Calculations on Cr2Pt9Cu [I4/mmm, No. 139] (ordering with I4/mmm symmetry, 56% of pairs unlike) with DFT (PBEsol) yield an average volume per atom of 14 Å3/atom.
Calculations on SrLaScO4 [I4mm, No. 107] with r2SCAN meta-GGA yield a wavenumber of the lowest-lying optical phonon at the Brillouin zone centre (negative if imaginary) of -46.01 cm^-1, a relative permittivity εr (electronic contribution, averaged over directions) of 4.283, a mean long-wavelength refractive index of 2.070 and an optical birefringence (extraordinary minus ordinary) of 0.035.